tetragonal BaNiGa3 (#107), (100) face, 4.4 Å film | HSE | work function Φ 2.96 eV
tetragonal Ba2Au7Bi (#115) | r²SCAN | N(E) within ~0.4 eV of EF 0.311 states/eV per atom
monoclinic MnGeS4 (#12) | rVV10 | mean atomic volume 19.0 A^3/atom
tetragonal Sr2Rh4Sn3Bi (#115) | HSEsol | N(E) within ~0.4 eV of EF 0.455 states/eV per atom
trigonal Rb2RhF6 (#164), neutral Li_i, 27-atom cell, from the pure elements | vdW-DF2 (remark: doubtful: it includes the strain energy of another functional's geometry) | E_form -4.35 eV
monoclinic BaCaNi (#11) | GGA-PBEsol | mean atomic volume 33.0 A^3/atom
orthorhombic AlVO4 (#63) | PET-MAD-S 1.6 (machine-learned potential) | mean atomic volume 10.8 A^3/atom
YMn2Ge2 (I4/mmm), (100) surface, 7.8 Å film | r²SCAN | N(E) within ~0.2 eV of EF 0.462 states/eV per atom | DOS spin polarization near EF -27.82 % | maximum local spin moment 4.012 μ_B
trigonal Nb3WAl2C2 (#156), neutral N_i, 32-atom cell, from the pure elements | r²SCAN | E_form -1.34 eV
monoclinic CsNaMgO2 (#15), (110) face, 10.0 Å film | GGA-PBEsol | theoretical E_gap 1.50 eV
monoclinic Cu2HgGeS2Se2 (#5), Te_Se, 1 in 8 | HSE | theoretical maximum gap around the Fermi energy 0.804 eV | theoretical energy separation between the highest filled and lowest empty states 0.804 eV
tetragonal NiSiP2 (#115), neutral v_Si, 32-atom cell | r²SCAN | N(E) within ~0.4 eV of EF 0.418 states/eV per atom
monoclinic Ba2BiNbO6 (#12), (010) face, 6.0 Å film | GGA-PBEsol | EA 2.32 eV
tetragonal Rh3CoAl4 (#123), Pb_Al (8-fold site), 1 in 16 | optB86b-vdW | N(E) within ~0.4 eV of EF 0.405 states/eV per atom | DOS spin polarization near EF 6.16 % | maximum local spin moment 0.398 μ_B
SiS2 (P21/c), Sb substituting for Si, 1 in 12 | DFT-LDA (remark: doubtful: it includes the strain energy of another functional's geometry) | substitutional energy 2.83 eV
hexagonal IrZnGa (#189), neutral v_Ga, 27-atom cell | optPBE-vdW | N(E) within ~0.4 eV of EF 0.374 states/eV per atom
monoclinic ordered W1.5Mo0.5C (#10), neutral H_i, 36-atom cell, from the pure elements | SOGGA (remark: doubtful: it includes the strain energy of another functional's geometry) | E_form 0.16 eV
monoclinic Cd2HgSSeTe (#5) | Stillinger-Weber (force field) | polycrystalline transverse sound velocity 1.926 km/s | θD^el 209.3 K
Ga5AlN3P3 (Cm), neutral Ga vacancy (next to 1 N), 36-atom cell | HSE | theoretical maximum gap around the Fermi energy 0.641 eV | theoretical energy separation between the highest filled and lowest empty states 0.000 eV
AgNbSe3 (Cmcm), (100) surface, 3.5 Å film | GAM | ionization potential 5.66 eV
tetragonal Pd6CuGa (#123), neutral v_Pd (site 1 of 2), 32-atom cell | rev-vdW-DF2 | N(E) within ~0.4 eV of EF 0.887 states/eV per atom
tetragonal Ti3CN2 (#129), (100) face, 9.0 Å film | MS1 | work function Φ 3.19 eV
tetragonal Fe3Pt4Cu (#123) | r²SCAN | N(E) within ~0.4 eV of EF 0.600 states/eV per atom | DOS spin polarization near EF -48.15 % | maximum local spin moment 3.306 μ_B
CaIr2Ge2 (I4/mmm), neutral Ar interstitial, 25-atom cell, from the pure elements | mBEEF (remark: doubtful: it includes the strain energy of another functional's geometry) | E_form 7.50 eV